DFT results

r2SCAN+rVV10 gives wurtzite-structure AlN containing 25 at.% calcium and 25 at.% zirconium relative to total cations (stress-free, one quasi-random Al24Ca12Zr12N48 cell) a crystal density of 3.830 g/cc, an effective polar phonon frequency perpendicular to the c axis of 506 1/cm and an effective frequency of polar phonons polarised along c of 394 1/cm.
r2SCAN+rVV10 gives wurtzite-structure AlN containing 8.33 at.% calcium and 8.33 at.% hafnium relative to total cations ((0001) film at +3% biaxial strain, one quasi-random Al40Ca4Hf4N48 cell) a crystal density of 3.925 g/cc, an effective polar phonon frequency perpendicular to the c axis of 575 1/cm and an effective frequency of polar phonons polarised along c of 503 1/cm.
rev-vdW-DF2 gives solid Re(C5H5)(CO)3 (molecular crystal, space group P21/c, 4 formula units per primitive cell, hypothetical packing copied from the Mn analogue) a calculated density of 2.753 g/cc, a length of the unique-axis lattice vector of 7.059 Å and a lowest non-acoustic phonon frequency at the Gamma point of 19 1/cm.
r2SCAN+rVV10 predicts that undoped tetragonal Hf0.5Zr0.5O2 (P42/nmc) with charge-uncompensated vacancies on 3.12% of O sites (stress-free, one quasi-random Hf16Zr16O62 cell) has a crystal density of 8.313 g/cc and an effective polar phonon wavenumber of 180 1/cm.